First-principles data

[r2SCAN meta-GGA] NbSn2 [P6222, #180], without spin polarization: formation enthalpy = -0.09 eV/atom